Computed values

| Crystal | Symmetry | Theory | Energy of formation [eV/atom] |
|---|---|---|---|
| Pb3TiO4 | Pm | r²SCAN+U+rVV10 | -1.9 |